{"formula": "Sc3VO6", "sg": "R-3", "xc": "Meep, on r²SCAN+U with the gap of HSE06", "wire-grid polarisation extinction ratio for 193 nm light [dB]": 5.2, "TM transmittance of the wire-grid polarizer at 193 nm [%]": 66}
{"formula": "Ta₂AgKO₆", "sg": "R32, rhombohedral", "xc": "Meep, on r²SCAN with the gap of HSE06", "wire-grid polarisation extinction ratio for 193 nm light [dB]": 37.7, "TM transmittance of the wire-grid polarizer at 193 nm [%]": 24}